Simulation summary

Calculations on PtS (P42/mmc) (-4.5% biaxial strain in the (100) plane, other dimensions held) with GFN1-xTB (tight binding) (remark: without LO-TO splitting) yield a highest Γ-point phonon frequency of 466 1/cm. With DFT (r2SCAN), we obtain for monoclinic InAl3AsSb3 (Cm) (+3% biaxial strain in the (001) plane, other dimensions held) a frequency of the lowest Γ-point optical mode (negative values denote imaginary frequencies) of 47.23 1/cm. With CAM-B3LYP, we obtain for monoclinic Ba2CuAuO4 (C2/m) (remark: without LO-TO splitting) a highest Γ-point phonon frequency of 663 1/cm. With DFT (LDA), we obtain for 1T-TaS2 (P-3m1) (+2.4% uniaxial strain along [11-20]) a density of states N(E) averaged over approximately EF ± 0.2 eV of 0.553 states/eV per atom and a mean Fermi velocity ⟨vF⟩ of 4.927 10⁵ m/s. Calculations on rhombohedral MgMoF6 (R-3) with hybrid DFT (HSE06) (remark: doubtful) yield a theoretical band gap of 2.08 eV. With DFT (PBEsol), we obtain for trigonal TiTa2WN4 (P3m1) (remark: doubtful) a resistivity ρ at 300 K of 57.1 μΩ·cm. With DFT (PBEsol), we obtain for trigonal CdTiSO6 (P312) an average electron effective mass of 0.55 mₑ. Calculations on Ba4Hf3SnO12 (P4/mmm) with M06-2X yield a theoretical band gap of 8.33 eV. With HSE06+BSE, we obtain for tetragonal K3Zn2F7 (I4/mmm) (+2.4% biaxial strain in the (100) plane, other dimensions held) a binding energy of the lowest Q = 0 exciton of 1.443 eV, an optical gap (lowest bright exciton) of 6.352 eV and a refractive index at 589 nm including excitonic effects of 1.506. Calculations on cubic LiAt (F-43m) with LAK yield an E_form of -1.33 eV per atom. With HSEsol+SOC, we obtain for trigonal HfTaNbC3 (P3m1) (-1.2% biaxial strain in the (11-20) plane) a density of states N(E) averaged over approximately EF ± 0.2 eV of 0.210 states/eV per atom. Calculations on Ba2SrZr3O9 (P63/mmc) with DFT (r2SCAN) (remark: doubtful: the cell and its end members may not have kept one structure) yield an energy relative to the composition-weighted average of BaZrO3 and SrZrO3 in their P63/mmc forms of 8.247 meV atom⁻¹. With DFT (PBEsol), we obtain for trigonal VMn3Ge2C2 (P3m1) a magnetic moment of 0.66 μB per atom. With DFT (r2SCAN), we obtain for monoclinic MgHfSiO5 (Cc) (at 8 GPa) a lattice parameter along the a axis of 6.776 Å, a cell length b of 8.216 Å, a unit cell dimension c of 7.153 Å, a calculated density of 5.638 g/cc, an average distance from each atom to its closest neighbor of 1.745 Å and a min. Mg–1NN distance of 1.934 Å. Calculations on Ge2AsP (I41md) with hybrid DFT (HSE06) yield an atomic volume of 18.9 Å³/atom. With MS0, we obtain for trigonal CaSn2Te3 (P-3m1) a theoretical direct gap Eg,dir of 0.624 eV.